Formula  Space group  Case  Method  Remark  Pair interaction energy E_int (negative values indicate attraction) [eV]
Au8 Cu7 Mo1  Fmmm  near configuration  HSE06  doubtful: it includes the strain energy of another functional's geometry  -2.043